Calculated properties

We ran DFT-r2SCAN on trigonal Sn4Cd2STe5 (P3m1) (cell parameters taken from Sn4Ge2STe5) and found that its density of states within about 0.4 eV of the Fermi level is 0.145 states/eV per atom.

We ran MACE-MPA-0 (machine-learned potential) on LiMnBi (P4/nmm) (remark: not the ground state; without LO-TO splitting) and found that its top optical phonon is 284 cm⁻¹.

When tetragonal CsKNa2Cd4P4 (I4mm) is calculated with DFT-r2SCAN, the energy of formation is -0.40 eV per atom.

We ran MACE-MPA-0 (machine-learned potential) on trigonal Mn3Co4Pt3 (P3m1) and found that its shear modulus (Hill average) is 78.69 GPa, its Young's modulus (Hill average) is 202.9 GPa, its elastic constant C11 is 311.4 GPa, its elastic constant C12 is 121.5 GPa, its elastic constant C13 is 76.71 GPa and its elastic constant C33 is 278.3 GPa.

When 211 MAX phase Nb2AlC is calculated with SevenNet-l3i5 (machine-learned potential), the energy of formation is -0.55 eV per atom.

When tetragonal Co3NiCu2 (P4mm) is calculated with DFT (LDA), the net moment is 0.89 μB per atom.

We ran DFT-HSE06 on tetragonal Pd4SnSb (P4mm) and found that its energy of formation is -0.63 eV per atom.

When tetragonal ZrTiCoSi2 (I-4m2) is calculated with DFT-r2SCAN, the density is 5.493 g/cm³, the mean distance to the nearest neighbour is 2.479 Å, the lattice constant a is 3.797 Å, the lattice constant c is 10.66 Å and the mean distance from the Ti site to its 8 nearest neighbours is 2.555 Å.

We ran vdW-DF3-opt2 on monoclinic Ba2Au2Zn (C2/m) ((001) plane strained biaxially by +1.6%) and found that its density of states within about 0.2 eV of the Fermi level is 0.669 states/eV per atom.

We ran DFT-PBEsol on orthorhombic TaNb5Co4Ni2 (Imm2) and found that its energy of formation is -0.15 eV per atom.

When rhombohedral ordered Cd0.6Zn0.4Te (R3m) is calculated with SevenNet-l3i5 (machine-learned potential), the volume is 33.6 Å³ per atom.

We ran DFT (LDA) on monoclinic Hf4Co3Au (Pm) and found that its density of states within about 0.2 eV of the Fermi level is 0.712 states/eV per atom.

We ran DFT-PBEsol on tetragonal Nb3Cr5C4 (P4mm) (AFM stacking of FM (110) layers) and found that its density is 7.397 g/cm³ and its mean distance to the nearest neighbour is 1.985 Å.

When orthorhombic Ca3LaTe4 (Cmmm) is calculated with r²SCAN-L, the calculated band gap is 0.00 eV.

When orthorhombic Mg2CdSnO4 (Imm2) is calculated with LMBJ, the hole mass (harmonic mean over directions) is 0.567 m_e.

When RbMnTe2 (I-4m2) is calculated with DFT (LDA), the density of states within about 0.2 eV of the Fermi level is 0.508 states/eV per atom, the mean Fermi velocity is 3.458 10⁵ m/s, the spin polarisation near the Fermi level is 60.03 %, the largest spin moment on one atom is 3.438 μB, the magnetocrystalline anisotropy (positive for an easy axis) is 0.413 meV/atom and the magnetocrystalline anisotropy per volume (positive for an easy axis) is 2.150 MJ/m³.

We ran DFT-HSE06 on orthorhombic MnNi5Ga6 (Immm) ((001) plane strained biaxially by +1%) (remark: not the ground state; doubtful: it relaxed to a cell whose proportions differ from the given one's by over 8%) and found that its density of states within about 0.4 eV of the Fermi level is 0.266 states/eV per atom, its spin polarisation near the Fermi level is -8.18 %, its largest spin moment on one atom is 4.121 μB, its energy relative to the unstrained cell is 1.574 meV/atom and its mean in-plane stress, positive in tension is 1.831 GPa.

We ran DFT-HSE06 on orthorhombic InWN3 (Pmc2_1) (under biaxial strain of +3% in the (001) plane, other dimensions fixed) and found that its calculated smallest direct gap is 1.913 eV and its median energy of the optical transitions is 4.623 eV.

We ran PET-OMat-S (machine-learned potential) on orthorhombic TiTa2NiAl8 (Fmmm) (Fmmm-type order, 100% pairs of dissimilar atoms) and found that its transverse speed of sound in a polycrystal is 3.248 km/s and its elastic Debye temperature is 431.3 K.

We ran DFT-PBEsol on tetragonal Pu2SOF2 (P-4m2) (P-4m2-type order, 33% pairs of dissimilar atoms) (remark: doubtful) and found that its density of states within about 0.4 eV of the Fermi level is 1.611 states/eV per atom and its spin polarisation near the Fermi level is 100 %.

We ran DFT-r2SCAN on Zr6CrSb2 (P-62m) and found that its energy of formation is -0.46 eV per atom.

When monoclinic TaAsP (P2/c) is calculated with DFT-PBEsol, the volume is 16.7 Å³ per atom.

When Zr3Ti3C2N4 (Pmm2) (-1.2% uniaxial strain along [010]) is calculated with DFT-PBEsol, the calculated band gap is 0.00 eV.

We ran PET-MAD-S 1.6 (machine-learned potential) on rhombohedral In5CuSe6S2 (R3m) and found that its bulk modulus is 63 GPa.

When triclinic C10H8Br2Cl2Sb2Pt (P-1) is calculated with HSE03+SOC, the calculated smallest direct gap is 0.609 eV.

We ran DFT-PBEsol on PtCuPTe2 (Cmc21) and found that its energy of formation is -0.24 eV per atom.

We ran SCAN on monoclinic Ti2TaMoGeSi (Pm) and found that its density of states within about 0.4 eV of the Fermi level is 0.648 states/eV per atom.

When tetragonal Cs2NaVClF5 (I4mm) (AFM stacking of FM (110) layers) is calculated with DFT-PBEsol, the largest spin moment on one atom is 1.778 μB and the energy relative to the ferromagnetic start is -0.21 meV per V atom.

We ran TM on orthorhombic Cs4Au2PAs (Amm2) and found that its energy of formation is -0.46 eV per atom.

We ran MACE-MPA-0+D3(BJ) (machine-learned potential) on monoclinic Bi3SbSeTe5 (Pm) (under biaxial strain of +1% in the (001) plane, other dimensions fixed) and found that its energy relative to the unstrained cell is 1.758 meV/atom and its mean in-plane stress, positive in tension is 0.845 GPa.

We ran DFT-r2SCAN on cubic Rb2AgBiBr6 (Fm-3m) (uniaxial [111] strain of -1%) and found that its lattice constant a is 11.27 Å, its density is 4.489 g/cm³, its mean distance to the nearest neighbour is 3.029 Å, its shortest distance from Ag to its first shell of neighbours is 2.789 Å, its longest distance from Ag to its first shell of neighbours is 2.789 Å and its mean transverse strain is 0.383 %.

When PbGe2Si5 (Pmm2) (at 4 GPa) is calculated with TASK (remark: doubtful: so small a gap may close between the k-points), the median energy of the optical transitions is 4.338 eV.